r2SCAN run on gallium(III) arsenide (F-43m), Si_Ga substitutional defect at a 90° Shockley partial with As core, Burgers vector 1/6⟨112⟩, line along ⟨110⟩, glide plane (111), core structure: glide set, with the double-period reconstruction, one defect per 16.0 Å of line finished: nearest-neighbor distance of Si in bulk, q = +1 = 2.4 Å, Löwdin charge of Si in the bulk, charge state +1 = 0.38 e